Compound	Space group	Case	Theory	Result
TiRh7	Fm-3m	+1% biaxial strain in the (001) plane	r²SCAN	min. optical phonon freq. at Γ (imag. as negative) 112.8 cm^-1
CdSnZn2Te4	I-4	+1.5% uniaxial strain along [001]	r2SCANh	mean atomic volume 34.1 Å³ per atom
stannite Cu2HgSiTe4	I-42m	-	HSE	theoretical E_g^dir 0.861 eV
Hg3S2Se	C2/c	-	PET-OMat-S (machine-learned potential)	min. optical phonon freq. at Γ (imag. as negative) 14.78 cm^-1